Simulation summary

## 4H-silicon carbide, Re at the Si position, Si(h) site, total magnetization 1 μ_B (q = 0) and 0 μ_B (q = -1)
HISS results
remark: such values missed their lab check
Franck–Condon energy EFC in final charge state 0, from the ground-state geometry of initial charge state -1: 0.27 eV
Huang–Rhys factor on the q = 0 potential energy surface, starting from the q = -1 structure: 4.4
effective harmonic phonon energy of the q = 0 potential energy curve in the 0/-1 configuration coordinate diagram: 49 meV
Franck–Condon energy EFC in final charge state -1, from the ground-state geometry of initial charge state 0: 0.25 eV
Huang–Rhys factor on the q = -1 potential energy surface, starting from the q = 0 structure: 4.2
effective harmonic phonon energy of the q = -1 potential energy curve in the 0/-1 configuration coordinate diagram: 47 meV

## SiMeCl3 adsorbed on a free monolayer of MoS2, molecular adsorbate, areal density 0.72 nm⁻²
r²SCAN+rVV10 results
d_min(Cl_ads···S_surf), nonbonded: 3.66 Å
largest adsorption-induced change in Si-Cl bond length: 0.004 Å
largest adsorption-induced change in Si-C bond length: -0.002 Å
largest adsorption-induced change in C-H bond length: 0.000 Å

## wurtzite ZnO with Be on 41.7% of the cation sites, stress-free, one quasi-random Zn28Be20O48 cell
DFT-LDA results
remark: not checked against measurements
vL along c at constant D: 7.69 km s⁻¹

## wurtzite AlN [P63mc], O on N's site next to S on N's site, charge 0
DFT (r2SCAN) results
remark: such values missed their lab check
initial-state N 1s core-level binding energy shift relative to the pristine crystal for an atom 5.0 Å from the defect center: 0.28 eV

## bare Ru(0001), reaction HfCp(NMe2)3 → Hf(C5H5)(NMe2)2* + NMe2* (HfCp(NMe2)3 = (cyclopentadienyl)tris(dimethylamido)hafnium) at a full inhibitor layer of butanal (bound by butanal → C4H7O* + ½ H2; 3.8 per nm²), 1.57 nm² cell, gas at 10 Pa
transition-state theory on optB88-vdW//r²SCAN+rVV10 results
remark: not checked against measurements; an unconfirmed saddle; the product can fall back, so it assumes a further step that takes 1 s; with estimated vibrations
lg(r_net / s⁻¹) per site, competing pathways excluded, T = 150 °C: -30.3
lg(r_net / s⁻¹) per site, competing pathways excluded, T = 250 °C: -28.4
lg(r_net / s⁻¹) per site, competing pathways excluded, T = 350 °C: -27.1

## O vacancy capturing one H in amorphous In-Zn-O (In:Zn = 1:3), averaged across sites, EF at the CBM, relative to half the O2 and half the H2 energies
DD-PBE0 results
remark: a learned potential made the glass; not checked against measurements; some of its traps are shallow in r2SCAN, and may ionise in a larger cell
energy required to form the defect in charge state -1: 4.60 eV

## TiN(001)–amorphous HfO2–TiN(001) junction with O added at an areal density of 5.2 nm⁻², O atom (bonded to 2 Hf at 1.96 to 1.97 Å with an angle of 132°; 0.8 Å from the defect's centre; 2.8 Å into the amorphous HfO2 from the electrode's outer plane) at an O vacancy (2.1 Å into the amorphous HfO2 from the electrode's outer plane) in a stack
PBEsol ΔSCF on r²SCAN geometries results
remark: atoms' shifts narrowly missed their lab check; one small model of the interface; the stack has a lower, rebuilt form; includes a wider rearrangement of the stack; atoms move off their sites
O 1s chemical shift relative to the same atom in the absence of the defect: -0.76 eV
O 1s core-level shift in the initial-state approximation, with respect to the same atom in the absence of the defect: -0.56 eV
final-state relaxation contribution to the O 1s BE shift vs. the same atom with no defect: -0.20 eV

## gas-phase dissociation BMe(OH2) → B(OH2) + CH3
CCSD(T)//ωB97X-D3(BJ) results
remark: not checked against measurements
BDE at 0 K: 3.91 eV

## α-quartz SiO2 [P3221], interstitial Fe, charge +1, spin 3/2, about C2 symmetry, nucleus: Si with 4 O at 1.59 to 1.65 Å, 2.73 Å from the atom with the most spin
r²SCAN on HSE06 geometries results
remark: the isotropic part lacks core polarization
Fermi-contact hyperfine coupling a for silicon-29: 2.15 MHz
silicon-29 dipolar hyperfine coupling constant (A∥ − A_iso)/2: -0.73 MHz

## MoH adsorbed on Mo(111)
rev-vdW-DF2 results
Bader net charge Q_ads: -0.36 e
ΔWF on adsorption, 1.2 nm² per adsorbate: 0.11 eV
top harmonic vibrational frequency of the adsorbed species: 1280 cm⁻¹

## the aqueous cleavage of the Zr-O bond of Zr(OH)3-OZr(OH)3 (a cluster model of ZrO2) by acid hydrolysis with H3O⁺, 3 further explicit waters, etchant at 1 mol/L, hydrolysis
LC-ωPBE-D3(BJ)/SMD//B3LYP-D4 results
remark: this method missed its lab check; the change with temperature is unreliable; the metal has fewer neighbors than in many solids, so may react far more easily than its film; the metal may hold too few waters; ωB97M-V's barriers on metals are below measured ones; forms with a further bridge, which can be much lower, were left out
log10 k (Eyring, per bond, k in s⁻¹, 80 °C, 1 M etchant): 4.2
log10 k (Eyring, per bond, k in s⁻¹, 160 °C, 1 M etchant): 5.6

## OH- and NH-terminated β-Si3N4(0001) (6.0 OH/nm², 6.0 NH/nm²), reaction O-H* + Mo(NtBu)2(NMe2)2 → O-Mo(NtBu)2(NMe2)* + HNMe2 (Mo(NtBu)2(NMe2)2 = bis(tert-butylimido)bis(dimethylamido)molybdenum), slab cell with a surface area of 1.50 nm²
optB88-vdW//r²SCAN+rVV10 results
remark: not checked against measurements; the slab has a lower form
reaction energy to the adsorbed products, relative to the separated reactants: -1.87 eV
overall reaction energy, separated reactants to separated products: -1.38 eV
byproduct desorption energy, E_des: 0.49 eV

## gas-phase reaction ZrCp2(OiPr)2 → ZrCp2(OH)(OiPr) + propene
PBE0-D3(BJ) results
remark: not checked against measurements
one-step activation enthalpy at 298 K: 256.4 kJ/mol
one-step entropy change on activation at 298 K and 1 bar: 10 J/(mol K)

## isolated neutral Au–Tl atom pair, pair energy minus the sum of the isolated-atom energies, lowest state found
scalar-relativistic ωB97M-V results
remark: not checked against measurements; lacks spin-orbit coupling, which matters here
interaction energy at a separation of 1.2 Å: 164.5 eV
interaction energy at a separation of 1.3 Å: 108.0 eV
interaction energy at a separation of 1.4 Å: 71.31 eV
interaction energy at a separation of 1.5 Å: 46.29 eV
interaction energy at a separation of 1.6 Å: 29.45 eV
interaction energy at a separation of 1.8 Å: 10.67 eV

## a-HfO2 on a-Al2O3, O atom (bonded to 1 Al at 1.80 Å and 2 Hf at 2.01 to 2.27 Å; 4.9 Å from the defect's centre; 1.6 Å into the amorphous HfO2 from the interface) at an O vacancy (charge 0; 1.0 Å into the amorphous Al2O3 from the interface) in a stack
HSE06 ΔSCF results
remark: atoms' shifts narrowly missed their lab check; one small model of the interface
O 1s core-level shift with respect to the mean binding energy in the interior of a-HfO2 without the defect: 0.03 eV

## Al–F bond cleavage (Al(CH3CH(CH2)CH3)3F* → Al(CH3CH(CH2)CH3)3* + F*) on the Al/Ir termination of IrAl(110)
harmonic transition-state theory on rev-vdW-DF2 results
remark: this method missed its lab check on barriers; a bond is so stretched that an adsorbate may be little more than its pieces; the barrier may be far too high, as the path may not begin at the reactant's lowest pose
lg(k_fwd/s⁻¹) at 200 °C: 1.5
lg(k_fwd/s⁻¹) at 300 °C: 3.4
lg(k_fwd/s⁻¹) at 400 °C: 4.8

## uncovered monoclinic HfO2 (001), etch step (*F)3(*O)2(*OH)HfF → the surface without it + HfF4(g) (HfF4 leaving; once the site has reacted with 4 HF), A = 1.06 nm² per surface cell
ωB97M-V//r²SCAN+rVV10 results
remark: not checked against measurements; it's only for a move to another site; the saddle may be that of another motion; the surface is metastable, as it has a lower form
reaction barrier: 1.93 eV
reverse reaction barrier with the products still adsorbed: 0.97 eV
highest overall barrier between any state and a later state, with the desorption step counted: 3.83 eV

## Sc(Me-amd)2 adsorbed on Al/Sc-terminated Al3Sc(111), Me-amd: N,N'-dimethylacetamidinate
rev-vdW-DF2 results
minimum bond length from adsorbed-species scandium to surface aluminum: 2.90 Å
shortest bond from adsorbate Sc to surface Sc: 3.46 Å
minimum bond length from adsorbed-species nitrogen to surface scandium: 2.32 Å
longest scandium-nitrogen bond length in the adsorbate: 2.34 Å
longest carbon-nitrogen bond length in the adsorbate: 1.48 Å
longest scandium-carbon bond length in the adsorbate: 2.65 Å

## Ga2O3 (amorphous), Ga atom (neighbours O at 1.83, 1.86 and 1.87 Å; H at 1.55 Å; nearest metal Ga at 3.04 Å; 1.55 Å from the defect) at an O vacancy holding one H (charge -1; as H on metal; the missing O was bonded to 3 Ga; nearest metals Ga at 1.3 Å, Ga at 1.6 Å, Ga at 2.6 Å, Ga at 3.5 Å and Ga at 3.5 Å)
HSE06 on r²SCAN geometries results
remark: such values missed their lab check; a learned potential made the glass; metals trap two of the electrons, and in HSE06 such forms are almost never as stable as charge +1
quadrupole interaction constant C_Q of the ⁷¹Ga nucleus: 15.4 MHz
electric-field-gradient (EFG) asymmetry η: 0.86

## aqueous [TiF(OH)4]⁻, trigonal bipyramidal, singlet
B3LYP-D4/C-PCM with no outer waters results
titanium–fluorine bond length: 1.904 Å
shortest Ti–O(hydroxide) distance: 1.876 Å
Ti–OH bond length (max): 1.894 Å

## gaseous Ir(EtCp)(C2H4)2⁺, doublet, cation of: (ethylcyclopentadienyl)bis(ethylene)iridium
ωB97X-D3(BJ) results
charge on the Ir atom from Hirshfeld population analysis (HPA): 0.29 e
Hirshfeld group charge of the ethyl-substituted Cp ligand: 0.43 e
least positive Hirshfeld charge on one ethylene ligand: 0.13 e
most positive Hirshfeld charge on one ethylene ligand: 0.15 e
net Hirshfeld spin population at the Ir site: 0.48
Hirshfeld spin population on the ethylcyclopentadienyl ligand: 0.27

## one Nb atom on free-standing monolayer 1H-MoS2 with two S vacancies, one in each face and as close as they can be
RPBE on r²SCAN+rVV10 geometries results
remark: not checked against measurements
Eb for penetration through the sheet, from the landing site: 3.68 eV

## bulk AlF3 [R-3c], etch reaction AlF3(s) + HCOOH(g) → AlF2(HCOO)(g) + HF(g)
r²SCAN+rVV10 results
overall reaction energy per atom removed: 3.08 eV

## CO2 adsorbate on a Ni/Si-terminated NiSi(010) slab (bulk axes b < a < c)
detailed balance with unit sticking on RPBE//rev-vdW-DF2 results
remark: the same calculation in rev-vdW-DF2 missed its lab check on binding energies
log10 k_des(200 °C) in s⁻¹: 12.2
log10 k_des(300 °C) in s⁻¹: 12.8
log10 k_des(400 °C) in s⁻¹: 13.3

## otherwise H-terminated Si(001)-(2×1), reaction SnH4(g) → SnH3* + H* (dissociative adsorption) at the two atoms of one dimer (bare Si and bare Si), lateral cell area of 2.36 nm²
HSE06-D3(BJ)//r²SCAN+rVV10 with a ωB97M-V cluster correction results
remark: r2SCAN+rVV10 missed its lab check on barriers; a lower path may exist
surface reaction barrier from the adsorbed reactant, E_act: 0.02 eV
saddle-point energy relative to the separated reactants: -0.58 eV
energy barrier of the reverse step: 2.21 eV

## Si0.5Ge0.5(100)-(2×1), with one H on each dimer atom, etch step (*Ge)(*Si)SiF2 + HF(g) → (*Ge)SiF3 + *SiH (HF breaking the Si-Si back bond; once the site has reacted with 1 HF), at the Si that starts bonded to F at 1.60, F at 1.61, Si at 2.35 and Ge at 2.39 Å, whose 2.35 Å bond breaks, 1.22 nm² cell
RPBE//r²SCAN+rVV10 results
remark: r2SCAN+rVV10 missed its lab check on barriers; one random arrangement of the alloy
E(TS) − E(adsorbed reactants): 1.53 eV
relative TS energy (separated reactants = 0): 1.54 eV
Ea (reverse): 2.35 eV

## CH3OH on Cl-precovered Ir(111) (7.8 Cl/nm²), lateral cell area: 1.03 nm²
rev-vdW-DF2 results
remark: this method missed its lab check on clean surfaces; the layer rearranges into a higher form than its reference, and a lower one may exist; the search may have missed a lower arrangement of the layer
E_ads (negative if bound): -0.60 eV
ΔE_ads relative to the clean surface (positive = weaker adsorption): 0.10 eV

## a-InGaZnO (In:Ga:Zn = 3:2:1), O atom (bonded to 4 In at 2.13 to 2.29 Å), defect-free, melt-quenched sample 2
r²SCAN with semicore states results
remark: such values missed their lab check; a learned potential made the glass
oxygen-17 quadrupolar coupling C_Q: 2.93 MHz

## gas-phase reaction cyclo[C(O)CH2CHCHCHCHCHCH] → cyclo[C(O)CH2CHCHCHCHCCH] + H
r²SCAN-D4//PBE0-D3(BJ) results
remark: not checked against measurements; a species has a lower, rearranged form
enthalpy of reaction at 298 K: 382.4 kJ/mol

## a-InGaZnO4 model prepared by cooling at 270 K/ps, In atom (neighbours O at 2.02, 2.07, 2.09, 2.25, 2.31 and 2.52 Å; nearest metal Ga at 3.00 Å; 4.8 Å from the defect) at an O vacancy holding one H (charge 0; as H on metal; the missing O was bonded to 1 In, 1 Ga and 2 Zn; nearest metals Ga at 1.9 Å, Zn at 2.4 Å, Zn at 2.5 Å, In at 2.9 Å and Ga at 3.4 Å)
HSE06 on r²SCAN geometries results
remark: not checked against measurements; a learned potential made the glass; this method's Ga and In couplings were 30 to 70% too small in two measured radicals; the isotropic part lacks core polarization; this form is never the stable one in HSE06
Fermi contact term for ¹¹⁵In: -22.8 MHz
¹¹⁵In hyperfine interaction along the principal axis of weakest coupling: -22.0 MHz
second-strongest principal hyperfine coupling to the indium-115 nucleus: -22.9 MHz
strongest principal hyperfine coupling to the indium-115 nucleus: -23.5 MHz

## diamond-cubic germanium, interstitial Cu atom
hybrid DFT (HSE06) results
remark: a lower state may be missing; this method missed its lab check
highest stable charge q: 1 e
lowest value of q among the stable charge states: 0.00 e

## La10Si8O3 [P6/mmm], r²SCAN geometry
LAK results
a-axis ρ₀λ figure of merit in the constant-mean-free-path approximation: 40.0 ×10⁻¹⁶ Ω m²
resistivity–mean free path product for transport along c, constant-λ approximation: 33.1 ×10⁻¹⁶ Ω m²
ρ·λ (constant-MFP model, with ρ taken as 3/Tr σ): 37.4 ×10⁻¹⁶ Ω m²